MACE-MPA-0 (machine-learned potential) predicts that Ag2AuVS4 (space group I-42m, No. 121) has a formation enthalpy of -0.3 eV atom⁻¹.

SCAN+rVV10 gives CaTi2In2Ga2 (space group Imm2, No. 44) a formation enthalpy of -0.4 eV atom⁻¹.